Compound & Symmetry & System & Functional & Result \\
\hline
Sn$_{2}$GeS$_{3}$ & P$\bar{3}$m1 & - & GGA-PBEsol & lowest q = 0 optical phonon frequency ν$_{opt}$ (minus sign if imaginary) -54.31 1/cm \\
Ge5Si3 & P3m1 & - & Tersoff (force field) & lowest q = 0 optical phonon frequency ν$_{opt}$ (minus sign if imaginary) 79.32 1/cm \\
MnVAsSb & P3m1 & - & SevenNet-l3i5 (machine-learned potential) & lowest q = 0 optical phonon frequency ν$_{opt}$ (minus sign if imaginary) 129.4 1/cm \\
HfTi$_{2}$N$_{3}$ & P$\bar{3}$m1 & - & PET-MAD-S 1.6 (machine-learned potential) & lowest q = 0 optical phonon frequency ν$_{opt}$ (minus sign if imaginary) 78.58 1/cm \\
CsLiCrO$_{4}$ (cesium lithium chromate) & F$\bar{4}$3m & - & GGA-PBE & lowest q = 0 optical phonon frequency ν$_{opt}$ (minus sign if imaginary) -37.44 1/cm \\
ordered Al$_{0.75}$Ga$_{0.25}$P & P$\bar{4}$3m & -0.75% uniaxial strain along [001] & GGA-PBEsol & lowest q = 0 optical phonon frequency ν$_{opt}$ (minus sign if imaginary) 112.2 1/cm; mean electronic dielectric constant ε$_{∞}$ 8.884; isotropically averaged refractive index n(λ → ∞) 2.981 \\
Au$_{2}$AlSn & P$\bar{6}$m2 & -1.5% uniaxial strain along [0001] & PET-OMat-S (machine-learned potential) & lowest q = 0 optical phonon frequency ν$_{opt}$ (minus sign if imaginary) 37.33 1/cm \\
K4CuP2 & R-3m & - & PET-OMat-S (machine-learned potential) & lowest q = 0 optical phonon frequency ν$_{opt}$ (minus sign if imaginary) 57.91 1/cm \\